Computed values

## SrMnIrO6 (strontium manganese iridium oxide) (P312)
HSE06 results
computed band gap: 1.8 eV

## FeGa2Se4 (iron gallium selenide) (P-42m)
HSE06 results
computed band gap: 2.1 eV

## Ba5P2OSe (Cmc2_1)
r²SCAN+rVV10 results
computed band gap: 0.9 eV

## Cu4(NH3)(CN2)2 (P6_3mc)
HSE06 results
computed band gap: 3.1 eV

## Ba-Mg-Sn compound BaMgSn3 (I-4m2)
HSE06 results
computed band gap: 0.0 eV

## Ir4Zn5Ga (C2/m)
r2SCAN results
computed band gap: 0.0 eV

## SrMgCr(PO4)2 (P-1)
HSE06 results
computed band gap: 4.3 eV

## HgAc2O2S2 (P-3m1)
HSE06 results
computed band gap: 2.9 eV

## Sr4LaTi5O15 (C2/m)
HSE06 results
computed band gap: 0.0 eV

## C14H18Co2N2O14 (P-1)
HSE06 results
computed band gap: 3.9 eV

## CuFe2Se4 (copper iron selenide) (Fd-3m)
HSE06 results
computed band gap: 0.0 eV

## UHf3N4 (R-3m)
HSE06 results
computed band gap: 0.0 eV

## Rb2Li14Sn3O14 (rubidium lithium tin oxide) (Immm)
HSE06 results
computed band gap: 5.1 eV

## FeCo2Ni (Cmme)
HSE06 results
computed band gap: 0.0 eV

## Sr3OsN3 (P63/m)
HSE06 results
computed band gap: 0.2 eV

## Ba2Np3S8 (barium neptunium sulfide) (C2/m)
HSE06 results
computed band gap: 2.2 eV